WSe3 [Im-3, No. 204], under biaxial strain of -1% in the (001) plane / GFN1-xTB (tight binding) / average volume per atom: 20.3 Å³/atom
HgMgSe2 [P-4m2, No. 115] / HSE06 / average volume per atom: 27.9 Å³/atom
Cd2SeTe [P4/nmm, No. 129] / r2SCAN / average volume per atom: 25.7 Å³/atom
ZnCoZr [Cmcm, No. 63] / PBEsol / average volume per atom: 14.9 Å³/atom
ZnPb3Se4 [P4/mmm, No. 123] / GFN1-xTB (tight binding) / average volume per atom: 25.3 Å³/atom
Cd4K2Cs2As3P [Cm, No. 8] / HISS / average volume per atom: 31.9 Å³/atom
SrPdAs [P63/mmc] / optB88-vdW / average volume per atom: 24.0 Å³/atom
AlCaF6 [Fm-3m, No. 225] / r2SCAN / average volume per atom: 16.4 Å³/atom
Au2YGe2 [I4/mmm, No. 139], P = 9 GPa / LDA / average volume per atom: 17.6 Å³/atom
AsBi3P2 [Cm] / r²SCAN+D3(BJ) / average volume per atom: 28.1 Å³/atom
MnCd4SeTe4 [R3m, No. 160] / PET-OMat-S (machine-learned potential) (remark: not the ground state) / average volume per atom: 34.1 Å³/atom
Ba2AlTaO6 [Fm-3m], at 2 GPa / PBEsol / average volume per atom: 12.4 Å³/atom
Cd3PbSe2Te2 [Amm2, No. 38] / r2SCAN / average volume per atom: 32.7 Å³/atom
NbTaZr2Ge2 [Immm, No. 71], under biaxial strain of -1.5% in the (001) plane / HISS / average volume per atom: 18.0 Å³/atom
In2NAs [P3m1, No. 156] / PBEsol / average volume per atom: 21.2 Å³/atom
Sn7STe6 [R-3m, No. 166] / MACE-MPA-0 (machine-learned potential) / average volume per atom: 31.5 Å³/atom